With optB88-vdW, we obtain for the (10-10) surface of Y2Rh3Si (P63/mmc) (9.5 Å film) a density of states within about 0.2 eV of the Fermi level of 0.715 states/eV per atom.

Calculations on the (110) surface plane of Ag4HfSc (P4/mmm) (9.9 Å thin film) with MS1 yield a density of states within about 0.2 eV of the Fermi level of 0.651 states/eV per atom.

Calculations on the (10-10) surface of Y6GaSn2 (P-62m) (14.2 Å film) with BEEF-vdW yield a density of states within about 0.2 eV of the Fermi level of 1.507 states/eV per atom.

With WC, we obtain for a (0001) film of Pt2In3 (about 11 Å thick, with Ga for the outermost In) a density of states within about 0.2 eV of the Fermi level of 0.339 states/eV per atom.

With DFT-r2SCAN, we obtain for a (111)-oriented film of Sn3Y (roughly 11 Å in thickness, outermost Sn sites occupied by Pb) (remark: doubtful) a density of states within about 0.2 eV of the Fermi level of 0.544 states/eV per atom.

Calculations on the (10-10) surface of Y3CuAl5 (P-62m) (6.0 Å film) with DFT-HSE06 yield a density of states within about 0.2 eV of the Fermi level of 0.630 states/eV per atom.

Calculations on Zn4RhZr5 (P4/mmm) with DFT-HSE06 yield a density of states within about 0.2 eV of the Fermi level of 0.377 states/eV per atom.

Calculations on the (11-20) surface of Fe3Co5 (P3m1) (3.7 Å film) with DFT-PBEsol yield a density of states within about 0.2 eV of the Fermi level of 1.026 states/eV per atom, a spin polarisation near the Fermi level of -61.77 % and a largest spin moment on one atom of 2.955 μB.

With DFT-r2SCAN, we obtain for a (11-20)-oriented film of hafnium nitride (HfN) (roughly 8 Å in thickness, outermost Hf sites occupied by Ti) a density of states within about 0.2 eV of the Fermi level of 0.383 states/eV per atom.

Calculations on the (110) surface plane of PtTiGe2 (Pmc21) (8.9 Å thin film) with DFT (LDA) yield a density of states within about 0.2 eV of the Fermi level of 0.614 states/eV per atom.

With DFT-r2SCAN, we obtain for the (010) surface of Pd5Ag (Cmmm) (11.7 Å film) a density of states within about 0.2 eV of the Fermi level of 1.345 states/eV per atom.

Calculations on the (110) surface plane of Pt4Mo5 (I4/mmm) (17.7 Å thin film) with DFT-HSE06 yield a density of states within about 0.2 eV of the Fermi level of 0.683 states/eV per atom.

Calculations on GaCu2Ca2 (C2/c) with optB88-vdW yield a density of states within about 0.2 eV of the Fermi level of 0.586 states/eV per atom.

Calculations on a sheet of GeSeTe (P3m1) (2 layers) with HSE06+D3(BJ) yield a density of states within about 0.2 eV of the Fermi level of 0.390 states/eV per atom.

With optB86b-vdW, we obtain for the (11-20) surface plane of Pd2ZrLaSb2 (P-3m1) (9.1 Å thin film) a density of states within about 0.2 eV of the Fermi level of 0.741 states/eV per atom.

With DFT (LDA), we obtain for the (100) surface of CoGe2 (C2/m) (14.4 Å film) a density of states within about 0.2 eV of the Fermi level of 0.503 states/eV per atom.